- antipolar o-Hf0.5Zr0.5O2 (Pbca) with uncompensated V_O on 1.56% of O sites, epitaxially strained to the (001) plane of the polar phase at -2% biaxial strain, in its own lowest-energy orientation, single Hf16Zr16O63 SQS: r2SCAN+rVV10 average Bader charge per Hf atom 2.73 e, average Bader charge per Zr atom 2.61 e, average Bader charge per O atom -1.36 e
- amorphous In-Zn-O with In:Zn = 5:1, In atom (bonded to 5 O; 2.65 Å from the defect) at an O vacancy holding two H (charge +2; as one H on metal and a hydroxyl; the missing O was bonded to 3 In; nearest metals In at 2.1 Å, In at 2.1 Å, In at 2.3 Å, In at 3.4 Å and In at 3.6 Å): r²SCAN (remark: not checked against measurements; a learned potential made the glass; includes a lasting rearrangement of the glass; without the cell's charged background, about 0.2 eV higher per unit of positive charge; with the core hole its sign may differ) initial-state In 1s core-level shift (CLS) from the mean In binding energy in the defect-free film 0.12 eV, In 1s binding energy shift without final-state effects, relative to the same atom in the absence of the defect 0.00 eV
- gaseous butyrolactone, name: γ-butyrolactone: r2SCAN-D4//ωB97X-D3(BJ) (remark: this method's mean absolute error is over its lab check's limit) VIE 9.96 eV
- aqueous cleavage of the Si-O bond of Si(C2H5)(OH)2-OSiH3 (a cluster model of a low-k film or a silane's monolayer) by acid hydrolysis with H3O⁺, 3 additional explicit water molecules, 1 M etchant, associative mechanism: LC-ωPBE-D3(BJ)/SMD//B3LYP-D4 (remark: this method missed its lab check; the change with temperature is unreliable; probably too high, as the hydronium must stay beside the bond) common logarithm of the transition-state theory (TST) rate per bond per second in 1 molar etchant at 80 °C -2.5, common logarithm of the transition-state theory (TST) rate per bond per second in 1 molar etchant at 160 °C -1.5
- gas-phase dissociation IrCp(CO) → Ir(CO) + Cp: B2GP-PLYP-D3(BJ)//ωB97X-D3(BJ) (remark: not checked against measurements; a ground state's spin is unsure) energy required to break the bond at T = 0 K 3.24 eV
- monoclinic HfO2 (P21/c), Al on Hf's site, charge -1, no free-carrier scattering, 1e20 defects/cm³, averaged over directions: PBEsol (partly with r2SCAN force constants) + T-matrix and Boltzmann transport (remark: the same calculation in r2SCAN missed its lab check on dopants that give free carriers; the defect's scattering is probably a little low; the host's anharmonic force constants fit less well than usual) κ_L at 200 K 16.9 W/mK, κ_L at 400 K 8.51 W/mK, κ_L at 600 K 5.89 W/mK
- Al2O3 (amorphous) between the (111) faces of two platinum electrodes, Al atom (bonded to 3 O at 1.74 to 1.83 Å and 1 Pt at 2.46 Å; 2.3 Å into the amorphous Al2O3 from the electrode's outer plane) in a stack: r²SCAN (remark: one small model of the interface) ground-state atoms-in-molecules (AIM) charge on Al 2.51 e, electron gain on the core-hole atom in bands within about 1 eV of the Fermi level 0.02
- cobalt monosilicide (P2_13, cubic), V_Co–F complex, Co vacancy creation plus F insertion beside 1 Si, chemical potentials set by F2 gas and pure cobalt: r2SCAN+rVV10 on rescaled r2SCAN geometries (remark: not checked against measurements) solution energy without ZPE correction 1.18 eV, solution energy with zero-point vibrational energy (ZPVE) evaluated at the r2SCAN level 1.20 eV
- elementary step CH3NCHC(CH2)O* → CH3NCC(CH2)O* + H* on the Ni-terminated (100) surface of δ-Ni2Si (axes b < a < c): harmonic transition-state theory on RPBE//rev-vdW-DF2 log10 k_fwd (s⁻¹) at 200 °C 3.3, log10 k_fwd (s⁻¹) at 300 °C 5.1, log10 k_fwd (s⁻¹) at 400 °C 6.4, 300 °C reverse rate constant per site at unit coverages, log10(k/s⁻¹) 9.6
- bare TiN(100), full inhibitor layer of 1,3-dimethylimidazol-2-ylidene (bound by IMe → C5H7N2* + ½ H2), 1.78 nm² cell, 3.4 molecules per nm²: r2SCAN+rVV10 (remark: this method missed its lab check on layers' densities and losses) mean energy of reaction per molecule -1.57 eV, reaction energy of putting back the most weakly held molecule -1.47 eV
- zinc-blende Ge0.5Si0.5, Be substituting for Ge, ordered host, 1×10²⁰ defects per cm³ in charge state -2, excluding free-carrier scattering: r2SCAN + T-matrix and Boltzmann transport (remark: this method missed its lab check on dopants that give free carriers; the real, disordered material conducts heat much less well) average phonon-defect scattering rate at 0.5 THz 0.010 ns⁻¹, average phonon-defect scattering rate at 1 THz 0.16 ns⁻¹, average phonon-defect scattering rate at 1.5 THz 0.77 ns⁻¹, average phonon-defect scattering rate at 2 THz 2.5 ns⁻¹, average phonon-defect scattering rate at 3 THz 17 ns⁻¹, average phonon-defect scattering rate at 4 THz 58 ns⁻¹
- amorphous multicomponent oxide with In, Ga and Zn cations in a mole ratio of 2:1:3, O atom (bonded to 2 In and 2 Zn; 2.43 Å from the defect) at interstitial H (charge +1; as a hydroxyl; nearest metals Zn at 2.5 Å, In at 2.7 Å, In at 2.7 Å, In at 2.7 Å and Zn at 2.9 Å): LAK on r2SCAN geometries (remark: such values missed their lab check; a learned potential made the glass; includes a lasting rearrangement of the glass) ¹⁷O C_Q 2.57 MHz